First-principles data

Q: What does transition-state theory on rev-vdW-DF2//r2SCAN+rVV10 give for the reaction O-Si(OEt)3* + O3 → O-Si(OEt)2(OCHMe-OOOH)* (oxidant's insertion; following O-H* + Si(OEt)4 → O-Si(OEt)3* + EtOH; the grafted Si is bonded to one O of the surface) on α-cristobalite SiO2(101) terminated by 4.9 non-geminal single silanol groups per nm² (lateral cell area of 1.63 nm²) (remark: not checked against measurements; one determinant describes ozone poorly)?
A: The log10 of the rate of crossing the barrier in s⁻¹ (from the gas at 1 Torr, per free site, 100 °C) is -0.2, the log10 of the rate of crossing the barrier in s⁻¹ (from the gas at 1 Torr, per free site, 200 °C) is 0.3, the log10 of the rate of crossing the barrier in s⁻¹ (from the gas at 1 Torr, per free site, 300 °C) is 0.7, the log10 of the rate of crossing the barrier in s⁻¹ (from the gas at 1 Torr, per free site, 400 °C) is 1.1, the log10 of the rate constant of crossing the barrier in s⁻¹ (from the adsorbed state, 100 °C) is 6.2 and the log10 of the rate constant of crossing the barrier in s⁻¹ (from the adsorbed state, 200 °C) is 7.4.

Q: What does transition-state theory on rev-vdW-DF2//r2SCAN+rVV10 give for the reaction SiH2Br2(g) → SiH2Br* + Br* (dissociative adsorption; SiH2Br goes to the Ge rest atom and Br to the Ge adatom) at an adatom and the nearest rest atom (bare Ge and bare Ge) on clean Ge(111) 2×2 surface with Ge adatoms (lateral cell area of 1.66 nm²) (remark: r2SCAN+rVV10 missed its lab check on barriers)?
A: The log10 of the rate of crossing the barrier in s⁻¹ (from the gas at 1 Torr, per free site, 300 °C) is 0.8, the log10 of the rate of crossing the barrier in s⁻¹ (from the gas at 1 Torr, per free site, 400 °C) is 0.8, the log10 of the rate of crossing the barrier in s⁻¹ (from the gas at 1 Torr, per free site, 500 °C) is 0.8, the log10 of the rate constant of crossing the barrier in s⁻¹ (from the adsorbed state, 300 °C) is 9.1, the log10 of the rate constant of crossing the barrier in s⁻¹ (from the adsorbed state, 400 °C) is 9.5 and the log10 of the rate constant of crossing the barrier in s⁻¹ (from the adsorbed state, 500 °C) is 9.8.

Q: What does transition-state theory on rev-vdW-DF2//r2SCAN+rVV10 give for the etch step (*Si)2(*SiBr)SiBr + Cl2(g) → (*Si)2SiBrCl + *SiBrCl (Cl2 breaking the Si-Si dimer bond) on (100) silicon with a 2×1 dimer reconstruction and every dimer atom singly Br-terminated (1.18 nm² slab model) (remark: r2SCAN+rVV10 missed its lab check on barriers; a lower path may exist)?
A: The log10 of the rate of crossing the barrier in s⁻¹ (from the gas at 1 Torr, per free site, 25 °C) is -7.9, the log10 of the rate of crossing the barrier in s⁻¹ (from the gas at 1 Torr, per free site, 250 °C) is -3.5, the log10 of the rate of crossing the barrier in s⁻¹ (from the gas at 1 Torr, per free site, 600 °C) is -0.9, the log10 of the rate constant of crossing the barrier in s⁻¹ (from the adsorbed state, 25 °C) is -1.5 and the log10 of the rate constant of crossing the barrier in s⁻¹ (from the adsorbed state, 250 °C) is 4.2.

Task: estimate the transition-state theory on RPBE//r2SCAN+rVV10 result for the reaction N-Zr(C5H5)(NH2)2* + NH3 → N-Zr(NH2)3* + CpH (co-reactant's ligand exchange; following N-H* + ZrCp(NMe2)3 → N-Zr(C5H5)(NMe2)2* + HNMe2 and then N-Zr(C5H5)(NMe2)2* + NH3 → N-Zr(C5H5)(NH2)(NMe2)* + HNMe2 and then N-Zr(C5H5)(NH2)(NMe2)* + NH3 → N-Zr(C5H5)(NH2)2* + HNMe2; the grafted Zr is bonded to one NH of the surface) on (0001) face of β-Si3N4 bearing 6.0 NH2 and 6.0 NH per 100 Å² (lateral cell size 1.50 nm²) (remark: r2SCAN+rVV10 missed its lab check on barriers; a higher saddle may lie on the way).
Answer: log10 of the rate of crossing the barrier in s⁻¹ (from the gas at 1 Torr, per free site, 100 °C) -17.6, log10 of the rate of crossing the barrier in s⁻¹ (from the gas at 1 Torr, per free site, 200 °C) -13.3, log10 of the rate of crossing the barrier in s⁻¹ (from the gas at 1 Torr, per free site, 300 °C) -10.4 and log10 of the rate of crossing the barrier in s⁻¹ (from the gas at 1 Torr, per free site, 400 °C) -8.4

Q: What does transition-state theory on RPBE//r2SCAN+rVV10 give for the etch step NF3(g) → 2 F (each on 1 Al) + NF (on 2 Al and 2 O), with the surface's Al-O formed, and Al-O parted (NF3 breaking its N-F bond) on clean a-Al2O3 surface (1.11 nm² slab model) (remark: not checked against measurements; one patch of a glass that a learned potential made)?
A: The log10 of the rate of crossing the barrier in s⁻¹ (from the gas at 1 Torr, per free site, 25 °C) is 0.1, the log10 of the rate of crossing the barrier in s⁻¹ (from the gas at 1 Torr, per free site, 250 °C) is 0.7 and the log10 of the rate of crossing the barrier in s⁻¹ (from the gas at 1 Torr, per free site, 600 °C) is 1.2.